First-principles data

HSE06 ΔSCF on r2SCAN+rVV10 geometries gives a C atom (bonded to 2 H, C and Al; one of 3 alike) of intact adsorbed AlEt3 on OH/H-terminated Si(100)-(2×1) (one of each per dimer, all OH on the same side of the dimer row) (areal coverage of 0.85 per square nanometer) (remark: not checked against measurements) a C 1s BE shift from C bound to 2 H, C and Al in gas-phase TEAl of -2.25 eV.
PBEsol ΔSCF on r2SCAN+rVV10 geometries gives a C atom (in C2H2; bonded to H and C, and to O of the surface) of reacted C2H2 (turned into C2H3O (with OH from the slab, on Al)) on am-Al<sub>2</sub>O<sub>3</sub> with a surface OH concentration of 7.2 per nm² (areal coverage of 0.90 per square nanometer) (remark: not checked against measurements; one small patch, and a learned potential made the glass; the surface is metastable, as it has a lower form; other products may be lower) a ΔBE(C 1s) vs. C bonded to H and C in C<sub>2</sub>H<sub>2</sub>(g) of -0.53 eV.
HSE06 ΔSCF on r2SCAN+rVV10 geometries predicts that a C atom (in a molecule with no bond to the surface; bonded to 3 H and S) of intact adsorbed MeSO3H on am-SiO<sub>2</sub> with a surface OH concentration of 4.1 per nm² (areal coverage of 0.69 per square nanometer) (remark: not checked against measurements; one small patch, and a learned potential made the glass; the surface is metastable, as it has a lower form) has a ΔBE(C 1s) vs. C bonded to 3 H and S in CH3SO3H(g) of -1.21 eV.
PBEsol ΔSCF on r2SCAN+rVV10 geometries gives a C atom (in CH3Zn; bonded to 3 H and Zn) of reacted ZnMe2 (split into CH3Zn (on Ir) and CH3 (on Ir)) on clean (111) surface of iridium (areal coverage of 0.98 per square nanometer) (remark: not checked against measurements; other products may be lower; a charge-transfer final state, so the main line may lie higher) a core-level C 1s binding-energy shift (relative to C bonded to 3 H and Zn in gaseous ZnMe2, after adding the adsorbate-free surface's work function) of -1.30 eV.